Computed values

Calculations on the initial uptake of MoO2Cl2 after the inhibitor (dimethylamino)trimethylsilane (100 Pa; a full layer wherever it stays) on Si(110), with one H on each top Si atom versus amorphous HfO2 with 6.7 OH per nm² (precursor at 10 Pa) with transition-state theory on r²SCAN+rVV10 (no better than guessing on published processes) (remark: this method missed its lab check on sticking probabilities; first steps on ideal surfaces, not a film's selectivity; one patch of a glass that a learned potential made; this approach missed its lab check on selectivity) yield a log10 of the uptake rate on H-terminated Si(110) over that on HfO2 (250 °C) of -8.6.